Si2Cl6 adsorbed on Ni/Si-terminated NiSi(111) precovered with 1.7 CH2CHCH2 per nm², 1.16 nm² cell / rev-vdW-DF2 / net Bader charge of the adsorbate -0.06 e / work-function difference between the surface with and without the adsorbate -0.02 eV / upper end of the adsorbate's harmonic vibrational spectrum 583 cm⁻¹
EtCp adsorbed on Si-terminated NiSi2(111) precovered with 15.6 Si per nm², 1.15 nm² cell / rev-vdW-DF2 / net Bader charge of the adsorbate -0.61 e / work-function difference between the surface with and without the adsorbate -0.54 eV / upper end of the adsorbate's harmonic vibrational spectrum 3120 cm⁻¹
Ti(OiPr)4 adsorbed on bare Pd(111), coverage 0.61 × 10¹⁴ cm⁻², molecular state / r²SCAN+rVV10 / net Bader charge of the adsorbate 0.08 e / ΔΦ_ads -1.54 eV
SiH3Cl adsorbed on Si-terminated tetragonal MoSi2(112) precovered with 5.6 I per nm², 1.24 nm² cell / rev-vdW-DF2 (remark: the surface itself rearranges) / net Bader charge of the adsorbate -0.01 e / work-function difference between the surface with and without the adsorbate 0.02 eV / upper end of the adsorbate's harmonic vibrational spectrum 2194 cm⁻¹
MgCp2 adsorbed on bare Mo(110), coverage 0.89 per nm², intact / r²SCAN+rVV10 (remark: partly dissociated, with a bond stretched by over 18%) / net Bader charge of the adsorbate -1.14 e / ΔΦ_ads -1.44 eV
HCOO adsorbed on C2H5-precovered Ru(0001) with 4.9 C2H5 per nm², cell cross-section 1.02 nm^2 / rev-vdW-DF2 (remark: the layer has a lower arrangement that the search missed; the search may have missed a lower arrangement of the layer) / net Bader charge of the adsorbate -0.66 e / work-function difference between the surface with and without the adsorbate -0.09 eV / upper end of the adsorbate's harmonic vibrational spectrum 2900 cm⁻¹
CH3(ads) on Ir(211) precovered with cyclopentadienyl (Cp) groups at 1.6 per nm², cell cross-section 1.82 nm^2 / rev-vdW-DF2 / net Bader charge of the adsorbate -0.20 e / work-function difference between the surface with and without the adsorbate -0.13 eV / upper end of the adsorbate's harmonic vibrational spectrum 3011 cm⁻¹
RhO(CH2CHCH2) adsorbed on the Rh(100) surface / rev-vdW-DF2 / net Bader charge of the adsorbate -0.71 e / ΔΦ upon adsorption (1 adsorbate per 1.16 nm²) -0.59 eV / upper end of the adsorbate's harmonic vibrational spectrum 3023 cm⁻¹